compound	space group	system	functional	remark	surface energy [J/m²]
Fe6SeO12	R-3	(0001) surface	r2SCAN	-	0.76
trigonal NaNdF4	P3, trigonal	(01-11) surface plane	r2SCAN	-	0.76
cubic LiScSn	F-43m, cubic	(210) surface plane	r2SCAN	perhaps lowered by a distortion	0.69
Ni3GaSi2	P6/mmm	(20-21) surface, no spin	r2SCAN	-	1.78
SrYCuFeO5	P4mm	(101) surface	r2SCAN+U	may be polar	1.10
cubic MnNiGe	F-43m, cubic	(210) surface plane	r2SCAN	-	1.59
ScTi4Mn2	I4/mmm	(103) surface	r2SCAN	-	1.80
tetragonal In2GeTe	I-42d, tetragonal	(112) surface plane	r2SCAN+rVV10	may be polar	0.69